Simulation summary

With r2SCAN+rVV10, we obtain for O2 adsorbed on bare rutile GeO2(110) (coverage 0.93 per nm², intact) a shortest nonbonded O···Ge distance between adsorbate O and surface Ge of 2.61 Å and a largest O-O bond length change upon adsorption of -0.002 Å.